Stillinger-Weber (force field) run on WMoSe4, 2D slab, uniaxial strain of +2.4% in the sheet plane, transverse to the shortest primitive vector finished: strain energy E_s = 6.281 meV/atom, in-plane uniaxial stress (+ tensile, − compressive) = 2.651 N/m
DFT (r2SCAN) run on Al8As7Sb [Pm, monoclinic], +2.4% axial strain along [010] at fixed cross-section finished: electron band mass = 0.31 m₀